Computed values

Crystal	Functional	Remark	r_F–H (broken bond, product geometry) [Å]	Mayer bond order of the broken F-H bond in the product	r(W–F) for the bond formed in the product [Å]	W-F Mayer BO (bond formed, product)	r(W–H) for the bond formed in the product [Å]	W-H Mayer BO (bond formed, product)
the gas-phase oxidative addition W(CO)5 + HF → WHF(CO)5	ωB97X-D3(BJ)	the path may end in a higher isomer of the product	3.59	0.03	2.02	0.75	1.73	0.65